Computed values

| compound | space group | case | method | remark | result |
|---|---|---|---|---|---|
| LaZnAs2 | P4/nmm | (100) surface, 4.1 Å film | r2SCAN | doubtful | DOS near E_F (about ±0.2 eV) 0.567 states/eV per atom |
| rhombohedral Cs₂K₂HgAs₂ | R3̄m | neutral Cs-site vacancy, 28-atom supercell | HLE17 | - | theoretical widest DOS gap near the Fermi level E_F 1.399 eV; theoretical E_LUMO − E_HOMO 0.000 eV |
| BaPtBi | P63/mmc | (11-20) surface, 9.4 Å film | r2SCAN | - | DOS near E_F (about ±0.4 eV) 0.758 states/eV per atom |
| triclinic MgV₄O₁₀ | P1̄ | neutral vanadium-site vacancy (6-fold site), 30-atom supercell | HSE06 | - | mean outward displacement of first-shell atoms from the defect site 0.289 Å; largest displacement of a host atom 0.744 Å |
| orthorhombic CoC₄N₂H₄Cl₂ | Cmmm | - | r2SCAN | - | magnetic moment per atom 0.23 μB/atom |
| tetragonal Pt₁₀CdSbSi₂ | I4/mmm | - | PET-OMat-S (machine-learned potential) | - | isotropic aggregate V_S 1.841 km s⁻¹; elastic Debye temperature θ_D 243.6 K |
| tetragonal CdIn₂O₄ | I4₁/amd | Tl at the Cd position, 1 of 4 replaced | vdW-DF-cx | doubtful | net spin magnetisation per cell 0.105 μ_B; highest spin moment of any atom 0.030 μ_B |
| BaCaS2 | P63/mmc | Na substituting for Ca, 1 in 8 | r²SCAN+SOC | - | substitution energy 3.99 eV |
| trigonal MgZrSb₂ | P3̄m1 | (101̄0)-oriented surface, 3.5 Å thick film | r²SCAN+SOC | - | DOS near E_F (about ±0.2 eV) 0.470 states/eV per atom |
| hexagonal CaMgIn | P6̄2m | - | PBEsol | - | lowest optical phonon frequency at Γ (imaginary shown as negative) 79.48 cm^-1 |
| monoclinic PdNiAu₂Sn₆ | P2₁/c | (010)-oriented surface, 9.6 Å thick film | HSE06 | doubtful: it includes the strain energy of another functional's geometry | specific surface energy 0.67 J/m2 |
| tetragonal V₃CoNi₂ | P4/mmm | (110)-oriented surface, 8.9 Å thick film | HSE06 | doubtful: it includes the strain energy of another functional's geometry | specific surface energy 2.92 J/m2 |
| tetragonal BaRu₂BP | I4mm | neutral Ru-on-P antisite defect, relative to the pure elements, supercell of 25 atoms | N12 | doubtful: it includes the strain energy of another functional's geometry | formation energy E_f 5.62 eV |
| orthorhombic Ca₂Ga₆SiGe | Amm2 | - | PBEsol | - | formation energy -0.31 eV atom⁻¹ |
| monoclinic Ga₄NP₂As | Pm | neutral As-on-P antisite defect (site 2 of 2), 32-atom supercell | PBEsol0 | doubtful | theoretical widest DOS gap near the Fermi level E_F 0.241 eV; theoretical E_LUMO − E_HOMO 0.241 eV |
| tetragonal Mg₂YAu₂ | I4/mmm | (100)-oriented surface, 4.0 Å thick film | r²SCAN+SOC | - | theoretical E_g 0.00 eV |
| orthorhombic Pd₈AuSn₂ | Immm | (001)-oriented surface, 12.0 Å thick film | rev-vdW-DF2 | - | DOS near E_F (about ±0.2 eV) 0.533 states/eV per atom |
| Cu2ZrS3 | P21/m | - | rVV10 | - | formation energy -0.89 eV atom⁻¹ |
| cubic TaRhCoZn | F4̄3m | - | PBEsol | - | DOS near E_F (about ±0.2 eV) 0.720 states/eV per atom; avg. Fermi velocity v_F 2.671 10⁵ m/s; spin polarisation of the electronic states near the Fermi level 22.55 %; highest spin moment of any atom 0.532 μ_B |
| trigonal Hf₁₀Ge₇ | P3̄1m | neutral Ge-site vacancy (12-fold site), Ge-rich case, periodic cell with 34 atoms | PBEsol | - | formation energy E_f 4.18 eV |
| tetragonal NbPd₈ | I4/mmm | (100)-oriented surface, 8.2 Å thick film | r2SCAN | - | theoretical E_g 0.00 eV |
| tetragonal NaLiFe₂P₂ | P4mm | - | PBEsol | - | DOS near E_F (about ±0.4 eV) 0.536 states/eV per atom |
| TaV2Ru | F-43m | neutral V vacancy (next to 4 Ta and 4 V), 32-atom cell | PBEsol | - | DOS near E_F (about ±0.4 eV) 0.784 states/eV per atom |
| Sc2SbTe | R3m | (11-20) surface, 4.0 Å film | MS0 | - | theoretical E_g 0.00 eV |
| Bi3InS6 | P21/m | - | PBEsol | - | average volume per atom 23.6 Å^3/atom |
| A15 V3Pd | Pm-3n | - | PBEsol | - | DOS near E_F (about ±0.4 eV) 1.351 states/eV per atom; Voigt–Reuss–Hill shear modulus 86.30 GPa; Hill Young's modulus E_H 228.4 GPa; stiffness matrix element C11 380.8 GPa; stiffness matrix element C12 133.0 GPa; stiffness matrix element C44 67.51 GPa |
| Y2Pd2Ga | P4/mbm | neutral Pd-on-Ga antisite, 30-atom cell | PBEsol | - | DOS near E_F (about ±0.4 eV) 0.578 states/eV per atom |
| tetragonal CaB₂C₂ | I4/mcm | - | PET-OMat-S (machine-learned potential) | - | stiffness matrix element C44 48.11 GPa; Poisson's ratio ν_H in the Hill approximation 0.223; polycrystalline longitudinal sound velocity 9.563 km s⁻¹; isotropic aggregate V_S 5.708 km s⁻¹; elastic Debye temperature θ_D 853.6 K |
| Y3RhAl3Sn2 | P31m | neutral Al-on-Y antisite, 27-atom cell | PBEsol | - | DOS near E_F (about ±0.4 eV) 0.375 states/eV per atom |
| monoclinic Hf₅S₇Se₃ | Cm | - | r²SCAN+D3(BJ) | - | theoretical minimum direct band gap 1.265 eV |
| rhombohedral ScAgTe₂ | R3m | (112̄0)-oriented surface, 8.4 Å thick film | HISS+SOC | - | theoretical minimum direct band gap 2.086 eV |
| tetragonal Sc₅Se₄S | I4/m | - | vdW-DF2 | - | DOS near E_F (about ±0.4 eV) 0.569 states/eV per atom |